Simulation summary

compound; space group; theory; remark; result
PdCo₃; P6₃/mmc; DFT (PBEsol); -; room-temperature resistivity 2.8 μΩ-cm
ordered Cd₀.₅Zn₀.₅S; Pna2₁; DFT (r2SCAN); without LO-TO splitting; highest-frequency Γ mode without LO–TO splitting 325 cm-1